Simulation summary

r2SCAN predicts that C on O's site next to Si on Hf's site in monoclinic HfO2 (P21/c) (on the O site with 4 Hf neighbours at a mean 2.20 Å, net spin 1 μB at charge +1 and 0 μB at charge 0) (remark: it has rearranged away from the named sites; one charge is never the lowest (negative U); the host also self-traps holes; such energies were too low in their lab check) has a vertical optical emission energy, defect to valence band, charge 0 before capture of 1.63 eV and a vertical excitation energy from the VBM to the defect level, initial charge state +1 of 3.90 eV.